Simulation summary

[r2SCAN shifted to the HSE06 gap] Na2InAcF8 [P2/m, No. 10]: refractive index at long wavelengths = 1.48, electronic permittivity = 2.18, refractive index at 589 nm = 1.48, birefringence at long wavelengths = 0.019, birefringence at 589 nm = 0.020, Abbe number = 85
[r2SCAN+rVV10 shifted to the HSE06 gap] C15H18ClNO2 [P-1]: refractive index at long wavelengths = 1.72, electronic permittivity = 2.95, refractive index at 589 nm = 1.75, birefringence at long wavelengths = 0.292, birefringence at 589 nm = 0.332, Abbe number = 28
[r2SCAN+U shifted to the HSE06 gap] Zn4MnO5 [Cm, No. 8]: refractive index at long wavelengths = 1.98, electronic permittivity = 3.91, refractive index at 589 nm = 2.18, birefringence at long wavelengths = 0.013, birefringence at 589 nm = 0.085, onset of direct absorption at 1 per μm = 2.00 eV
[r2SCAN+rVV10 shifted to the HSE06 gap] C7H2NBr2Cl [P21/m]: refractive index at long wavelengths = 1.90, electronic permittivity = 3.62, refractive index at 589 nm = 1.97, birefringence at long wavelengths = 0.570, birefringence at 589 nm = 0.652, Abbe number = 18
[r2SCAN shifted to the HSE06 gap] YCuSnSe3 [P21/m, No. 11]: refractive index at long wavelengths = 2.96, electronic permittivity = 8.78, refractive index at 589 nm = 3.37, birefringence at long wavelengths = 0.061, birefringence at 589 nm = 0.089, onset of direct absorption at 1 per μm = 2.36 eV
[r2SCAN+rVV10 shifted to the HSE06 gap] C5H10N2O [Cc]: refractive index at long wavelengths = 1.62, electronic permittivity = 2.61, refractive index at 589 nm = 1.64, birefringence at long wavelengths = 0.155, birefringence at 589 nm = 0.166, Abbe number = 40
[r2SCAN shifted to the HSE06 gap] Ba3GeO5 [I4/mcm, No. 140]: refractive index at long wavelengths = 1.88, electronic permittivity = 3.54, refractive index at 589 nm = 1.91, birefringence at long wavelengths = 0.003, birefringence at 589 nm = 0.004, Abbe number = 42 [experimental value: Ba3GeO5 (tetragonal): refractive index = 1.9 (at 589 nm, least principal value)]
[r2SCAN shifted to the HSE06 gap] Lu5Re2O12 [C2/m, No. 12]: refractive index at long wavelengths = 2.91, electronic permittivity = 8.45, refractive index at 589 nm = 2.95, birefringence at long wavelengths = 1.635, birefringence at 589 nm = 1.810, onset of direct absorption at 1 per μm = 0.62 eV
[r2SCAN+U shifted to the HSE06 gap] K2CoBr2F2 [C2/m, No. 12]: refractive index at long wavelengths = 1.65, electronic permittivity = 2.72, refractive index at 589 nm = 1.67, birefringence at long wavelengths = 0.084, birefringence at 589 nm = 0.095, Abbe number = 41
[r2SCAN+rVV10 shifted to the HSE06 gap] C6H18MnN4Se3Sn [P-1, No. 2]: refractive index at long wavelengths = 1.98, electronic permittivity = 3.91, refractive index at 589 nm = 2.07, birefringence at long wavelengths = 0.095, birefringence at 589 nm = 0.127, onset of direct absorption at 1 per μm = 2.60 eV
[r2SCAN shifted to the HSE06 gap] half-Heusler titanium nickel tin [F-43m, No. 216]: refractive index at long wavelengths = 4.53, electronic permittivity = 20.5, refractive index at 589 nm = 5.02, onset of direct absorption at 1 per μm = 1.59 eV, calculated onset above band gap = 0.99 eV, onset of direct absorption at 10 per μm = 1.59 eV
[r2SCAN shifted to the HSE06 gap] EuHf(BO3)2 [R-3]: refractive index at long wavelengths = 1.79, electronic permittivity = 3.21, refractive index at 589 nm = 1.83, birefringence at long wavelengths = 0.045, birefringence at 589 nm = 0.039, Abbe number = 25
[r2SCAN+rVV10 shifted to the HSE06 gap] AgCm2Cl8 [C2/m, No. 12]: refractive index at long wavelengths = 2.25, electronic permittivity = 5.06, refractive index at 589 nm = 2.20, birefringence at long wavelengths = 0.524, birefringence at 589 nm = 0.673, onset of direct absorption at 1 per μm = 1.63 eV
[r2SCAN+rVV10 shifted to the HSE06 gap] BaSrAg2Sb2 [P-3m1]: refractive index at long wavelengths = 3.47, electronic permittivity = 12.1, refractive index at 589 nm = 4.62, birefringence at long wavelengths = 0.527, birefringence at 589 nm = 0.659, onset of direct absorption at 1 per μm = 1.09 eV
[r2SCAN+rVV10 shifted to the HSE06 gap] LiTlNpCl6 [P-31c, No. 163]: refractive index at long wavelengths = 1.81, electronic permittivity = 3.28, refractive index at 589 nm = 1.86, birefringence at long wavelengths = 0.003, birefringence at 589 nm = 0.005, Abbe number = 22
[r2SCAN+rVV10 shifted to the HSE06 gap] C6H3Cl2OTl [P21/c, No. 14]: refractive index at long wavelengths = 1.94, electronic permittivity = 3.76, refractive index at 589 nm = 2.01, birefringence at long wavelengths = 0.364, birefringence at 589 nm = 0.409, Abbe number = 18
[r2SCAN+rVV10 shifted to the HSE06 gap] Cs2SnSe2S [C2/m, No. 12]: refractive index at long wavelengths = 2.04, electronic permittivity = 4.16, refractive index at 589 nm = 2.14, birefringence at long wavelengths = 0.184, birefringence at 589 nm = 0.233, Abbe number = 13
[r2SCAN+U shifted to the HSE06 gap] BaV4O8 [C2/m]: refractive index at long wavelengths = 2.24, electronic permittivity = 5.00, refractive index at 589 nm = 2.62, birefringence at long wavelengths = 0.607, birefringence at 589 nm = 1.571, onset of direct absorption at 1 per μm = 1.69 eV
[r2SCAN+rVV10 shifted to the HSE06 gap] Tl3Pm2TmSe6 [C2/m]: refractive index at long wavelengths = 2.74, electronic permittivity = 7.53, refractive index at 589 nm = 3.02, birefringence at long wavelengths = 0.068, birefringence at 589 nm = 0.088, onset of direct absorption at 1 per μm = 2.71 eV
[r2SCAN shifted to the HSE06 gap] Sc2O2(SeO3) [P21/c, No. 14]: refractive index at long wavelengths = 1.90, electronic permittivity = 3.63, refractive index at 589 nm = 1.94, birefringence at long wavelengths = 0.076, birefringence at 589 nm = 0.081, Abbe number = 38
[r2SCAN+U shifted to the HSE06 gap] MgFeCrO4 [P4122]: refractive index at long wavelengths = 2.08, electronic permittivity = 4.33, refractive index at 589 nm = 2.16, birefringence at long wavelengths = 0.011, birefringence at 589 nm = 0.011, Abbe number = 16
[r2SCAN shifted to the HSE06 gap] NaLiCl2 [P4/mmm, No. 123]: refractive index at long wavelengths = 1.63, electronic permittivity = 2.67, refractive index at 589 nm = 1.65, birefringence at long wavelengths = 0.000, birefringence at 589 nm = 0.000, Abbe number = 50
[r2SCAN shifted to the HSE06 gap] Cs3BaPb2F9 [P-3m1, No. 164]: refractive index at long wavelengths = 1.60, electronic permittivity = 2.56, refractive index at 589 nm = 1.62, birefringence at long wavelengths = 0.002, birefringence at 589 nm = 0.003, Abbe number = 37
[r2SCAN+rVV10 shifted to the HSE06 gap] Sr2NpS4 [Pbam]: refractive index at long wavelengths = 2.23, electronic permittivity = 4.95, refractive index at 589 nm = 2.34, birefringence at long wavelengths = 0.087, birefringence at 589 nm = 0.128, onset of direct absorption at 1 per μm = 2.65 eV